Calculations on the ligand transfer F* + Zn(CH3)2 → CH3* + ZnF(CH3), which hands CH3 to a top Si atom (originally bonded to 3 O and 1 F) on a-SiO2 with an areal fluorine density of 4.1×10¹⁴ cm⁻² (simulation cell with a 1.45 nm² cross-section parallel to the surface) with HSE06-D3(BJ)//r2SCAN+rVV10 (remark: r2SCAN+rVV10 missed its lab check on barriers; one patch of a glass that a learned potential made; the surface is metastable, as it has a lower form) yield an activation energy E_a, referenced to the adsorbed state of 1.58 eV, a transition-state energy relative to the separated reactants of 1.14 eV, a reverse activation energy from the adsorbed products of 1.35 eV and an effective barrier including desorption, defined as the largest rise from any state to a later state of 1.58 eV. Calculations on the reaction NH2* + H2S → SH* + NH3 (surface group's replacement) on amorphous Si3N4 with 4.3 NH2 and 4.3 NH per nm² (1.16 nm² cell) with RPBE//r2SCAN+rVV10 (remark: not checked against measurements; a higher saddle may lie on the way; its edge-sharing tetrahedra may be unusually reactive; one patch of a glass that a learned potential made) yield a forward barrier from the adsorbed state of 0.99 eV and a transition-state energy relative to the separated reactants of 0.98 eV.